Simulation summary

* tetragonal V2WMn (No. 123): r²SCAN n(V 3d) per atom summed over filled states 3.9, occupied V 3d band centre relative to E_F -1.80 eV, n(W 5d) per atom summed over filled states 5.1, occupied W 5d band centre relative to E_F -2.40 eV, n(Mn 3d) per atom summed over filled states 5.8, occupied Mn 3d band centre relative to E_F -2.38 eV
* orthorhombic K3InBi2 (No. 72): r2SCAN+rVV10 shifted to the HSE06 gap RI at 589 nm (along a) 3.37, index of refraction for b-polarized light (589 nm) 2.92, n_c(589 nm) 3.95
* tetragonal LaCo2As2 (No. 139): r²SCAN incompressibility 101 GPa
* CsSrNbO4 (P21/m): r²SCAN CBM effective mass 0.60 m₀
* tetragonal YMnNiC2 (No. 119): r²SCAN magnetic moment per atom 0.00 μB/atom
* monoclinic Sr2ScOsO6 (No. 14): r²SCAN electron effective mass along b 0.48 m₀, m_e* along a 0.53 m₀
* monoclinic C10H6Cd2O10 (No. 15): r2SCAN+rVV10 shifted to the HSE06 gap long-wavelength refractive index 1.80, electronic dielectric constant 3.26, refractive index at 589 nm 1.85, optical birefringence (λ → ∞) 0.184, 589 nm birefringence 0.222, V-number 23
* cubic Th3Bi4 (No. 220): r2SCAN+rVV10 density of states effective mass for electrons 0.54 m₀, N_c at 300 K 9.8e+18 cm⁻³, energy separation to the next conduction band 0.00 eV, effective mass (holes) 0.60 m₀, hole DOS mass m_dh 4.2 m₀, N_V (300 K) 2.2e+20 cm⁻³